Calculated properties

formula  system  functional  remark  result
otherwise H-terminated 4H-SiC(0001̄) with bilayer steps  reaction H(g) + F* → HF(g) (abstraction by a radical) at a surface Si atom at a step's edge, Si-H at a neighbouring site, 2.62 nm² periodic surface cell  r2SCAN+rVV10  -  QTAIM (Bader) charge of the reacting Si atom at the transition state 2.65 e; QTAIM (Bader) charge of the reacting F atom at the transition state -0.81 e; QTAIM (Bader) charge of the reacting H atom at the transition state 0.30 e
gas-phase reaction Lu(OMe)3 → LuH(OMe)2 + HCHO  -  transition-state theory on r2SCAN-D4//PBE0-D3(BJ)  not checked against measurements; the saddle lies below the separated products  log10 of the first-order rate coefficient at the high-pressure limit, in s⁻¹, at 200 °C -10.4; log10 of the first-order rate coefficient at the high-pressure limit, in s⁻¹, at 300 °C -5.3; log10 of the first-order rate coefficient at the high-pressure limit, in s⁻¹, at 400 °C -1.7
wurtzite Al₀.₆₇Sc₀.₃₃N co-doped with Mg (4.17% of cation sites) and Hf (4.17% of cation sites)  fully relaxed, one Al₂₈Sc₁₆Hf₂Mg₂N₄₈ SQS, uniform switching through the layered hexagonal (P6_3/mmc) structure  DFT (PBEsol)  the same calculation in r2SCAN+rVV10 missed its lab check; probably an upper bound; real films switch at far lower fields  forward-switching intrinsic Ec, from the steepest gradient of the energy–polarization path 5.9 MV/cm; backward intrinsic coercive field (maximum-slope estimate from the switching path) 4.7 MV/cm
rutile TiO₂  F substitutional on O complexed with an Al substitutional on Ti, charge 0, atom: Ti with 5 O at 1.83 to 1.95 Å and 1 F at 2.18 Å, 2.2 Å from the defect  HSE06 ΔSCF on r2SCAN geometries  such values missed their lab check, which had only other elements  Ti 2p BE shift vs. pristine crystal -0.11 eV